First-principles data

- Sc₂Cu₃Al₅ (Cmc2₁): r2SCAN meta-GGA electrons per atom (filled shells, Sc 3d) 2.0, band centre from the Fermi level (filled shells, Sc 3d) -1.94 eV, electrons per atom (filled shells, Cu 3d) 9.7, band centre from the Fermi level (filled shells, Cu 3d) -3.98 eV, electrons per atom (filled shells, Al 3p) 2.5, band centre from the Fermi level (filled shells, Al 3p) -3.33 eV
- La4Ga2O9 (P21/c): r2SCAN meta-GGA electrons per atom (filled shells, La 5d) 1.1, band centre from the valence band top (filled shells, La 5d) -1.70 eV, electrons per atom (filled shells, La 4f) 0.2, band centre from the valence band top (filled shells, La 4f) -0.78 eV, electrons per atom (filled shells, Ga 4s) 0.5, band centre from the valence band top (filled shells, Ga 4s) -4.76 eV